## Janus PtSSe (P3m1, no. 156), freestanding sheet, 2 layers
LDA results
theoretical band gap: 0.3 eV

## Cs2SnBrCl5 (I4mm)
HSE06@PBE results
theoretical band gap: 3.4 eV

## In3GaBi4 (I-42m, no. 121)
PBEsol results
theoretical band gap: 0.0 eV

## silicon nitride (Si3N4), (0001) surface slab, about 7 Å thick
LDA results
theoretical band gap: 1.8 eV

## B2S2Te (P-3m1), sheet, 3 layers
PBE+D3(BJ) results
theoretical band gap: 0.0 eV

## CuZnS2 (P3m1, no. 156)
r2SCAN results
theoretical band gap: 0.0 eV

## W2MoTeO12 (P1)
HSE03 results
theoretical band gap: 1.9 eV

## Ga2AlAs3, (11-20) film, about 8 Å thick ({110} on the underlying cubic axes), with Sb for the outermost As
LDA results
theoretical band gap: 0.4 eV